Computed values

Sn2ZnAgTa2TiGe (space group P4) by r2SCAN => formation energy -0.1 eV per atom
PtLaPO (space group I4/mmm) by r2SCAN+rVV10 => formation energy -2.1 eV per atom
RuAuO3 (space group C2/m) by r2SCAN => formation energy -0.7 eV per atom
MnCo3Y4O14 (space group R-3m) by r2SCAN+U => formation energy -2.5 eV per atom
WCuO3 (space group P-62m) by r2SCAN => formation energy -1.6 eV per atom
Be18Co2TiScSi4 (space group I4/mcm) by PBEsol => formation energy -0.2 eV per atom
VLuO3 perovskite by r2SCAN => formation energy -3.3 eV per atom
Mo7ScZn24O40 (space group P3), NM calculation by r2SCAN => formation energy -1.8 eV per atom